clean (111)-oriented Cu2O surface, surface Cu atom (bonded to O; 1.2 Å below the surface's top heavy atom; one of 4 alike) / r²SCAN ΔSCF on r²SCAN+rVV10 geometries (remark: its lab check passed, but had no case like this; another termination may be more stable; the surface is metastable, as it has a lower form; less sure for a transition metal in a compound) / Cu 2p3/2 core-level shift with respect to the substrate line 0.15 eV / Cu 2p3/2 initial-state shift vs. the substrate line -0.52 eV / final-state (screening) contribution to the Cu 2p3/2 binding energy shift from the substrate line 0.67 eV